PdSrH₆ in R-3m, using the SrNiH₆ cell parameters; PBEsol (remark: without LO-TO splitting); highest zone-center phonon: 1984 cm-1
AlGa₃P₂Sb₂ in P3m1; PBEsol (remark: without LO-TO splitting); highest zone-center phonon: 411 cm-1
Sn₅GeSi₃C in Cm, (001) plane strained biaxially by -4.5%; PET-OMat-S (machine-learned potential) (remark: without LO-TO splitting); highest zone-center phonon: 537 cm-1
WScO₄ in Cmmm; MACE-MPA-0 (machine-learned potential) (remark: doubtful: it relaxed to a cell whose proportions differ from the given one's by over 8%; without LO-TO splitting); highest zone-center phonon: 732 cm-1
AuGaTe2 in I-42d; SOGGA (remark: without LO-TO splitting); highest zone-center phonon: 203 cm-1
AgRbI₂O₆ in Pm; PBEsol (remark: without LO-TO splitting); highest zone-center phonon: 762 cm-1
Au2Al2SeS3 in Cm, on the lattice of Au2Ga2SeS3; PBEsol (remark: without LO-TO splitting); highest zone-center phonon: 416 cm-1
TaLiTe₂ in P6₃/mmc; r²SCAN (remark: without LO-TO splitting); highest zone-center phonon: 335 cm-1
BiNaS₂ in R-3m, using the NaBiSe₂ cell parameters; r²SCAN (remark: without LO-TO splitting); highest zone-center phonon: 231 cm-1
Ga7NSb6 in I-4m2; PBEsol (remark: without LO-TO splitting); highest zone-center phonon: 280 cm-1
SnZnCu₂S₂Te₂ in Fmm2, pressure: 2 GPa; r²SCAN (remark: without LO-TO splitting); highest zone-center phonon: 302 cm-1
Ti2RhC in P63/mmc; MACE-MPA-0 (machine-learned potential) (remark: without LO-TO splitting); highest zone-center phonon: 512 cm-1
Ru₃Ni₂ in R-3m; r²SCAN (remark: without LO-TO splitting); highest zone-center phonon: 247 cm-1
LaCa₄B₃O₁₀ in Cm, pressure: 2.5 GPa; r²SCAN (remark: without LO-TO splitting); highest zone-center phonon: 1355 cm-1
CdPb₆S₇ in I4/mmm; r²SCAN (remark: without LO-TO splitting); highest zone-center phonon: 293 cm-1
Al₂GaYN₄ in Pmm2, +3.6% strain along [010], no Poisson relaxation; HSE06 (remark: without LO-TO splitting); highest zone-center phonon: 704 cm-1